cubic yttrium(III) oxide [Ia-3, No. 206], K(Y), Wyckoff 8a site with 6 O neighbours, mean distance 2.28 Å, chemical potentials set to the elemental phases by HSE06 (remark: a hybrid suits this metal reservoir poorly; not checked against measurements) → formation energy with Fermi level in mid gap 7.06 eV, most stable charge with Fermi level in mid gap -2 e, formation energy with Fermi level at valence band top (charge +1) 9.74 eV, formation energy with Fermi level at valence band top (charge -1) 11.60 eV, formation energy with Fermi level at valence band top (charge -2) 12.71 eV
monoclinic As2Se3 [P21/c], interstitial C, with the pure elements as reservoirs by HSE06 (remark: a lower state may be missing; not checked against measurements) → formation energy with Fermi level in mid gap 3.15 eV, most stable charge with Fermi level in mid gap 0.00 e, formation energy with Fermi level at valence band top (charge +2) 2.27 eV, formation energy with Fermi level at valence band top (charge 0) 3.15 eV, formation energy with Fermi level at valence band top (charge -1) 4.37 eV, formation energy with Fermi level at valence band top (charge -2) 5.80 eV
β-Si3N4 [P63/m], Er on Si's site, with the pure elements as reservoirs by rev-vdW-DF2 with HSE06 band edges (remark: not converged with the cell's size; the guest's 4f shell is frozen; not checked against measurements) → formation energy with Fermi level in mid gap 1.78 eV, most stable charge with Fermi level in mid gap -1 e
ordered Sc0.125Al0.875N [Cm, No. 8], Hf(Al), ordered alloy, Wyckoff position 2a, coordinated by 4 N at an average distance of 1.91 Å, chemical potentials referenced to the elemental phases by r²SCAN with HSE06 band edges (remark: not checked against measurements) → formation energy with Fermi level in mid gap 0.04 eV, most stable charge with Fermi level in mid gap 1 e